Calculated properties

crystal & symmetry & functional & enthalpy of formation [eV per atom] \\
\hline
Zr3B4 & Immm & SG4 & -0.91 \\